Calculated properties

[ωB97M-V//ωB97X-D3(BJ)] gaseous RuCl2(CO)4, name: tetracarbonyldichlororuthenium: change in the cation's energy on relaxing from the neutral's geometry = -0.50 eV, change in the anion's energy on relaxing from the neutral's geometry (the anion is in loosely held pieces) = -0.92 eV
[ωB97M-V//ωB97X-D3(BJ)] gaseous ZnEt2, name: diethylzinc (DEZ): change in the cation's energy on relaxing from the neutral's geometry = -0.44 eV
[ωB97M-V//ωB97X-D3(BJ)] gaseous MnF3, name: manganese trifluoride: change in the cation's energy on relaxing from the neutral's geometry = -0.79 eV, change in the anion's energy on relaxing from the neutral's geometry = -1.09 eV
[ωB97M-V//ωB97X-D3(BJ)] gaseous Ta(NtBu)(NH2), name: amido(tert-butylimido)tantalum: change in the cation's energy on relaxing from the neutral's geometry = -0.13 eV, change in the anion's energy on relaxing from the neutral's geometry = -0.30 eV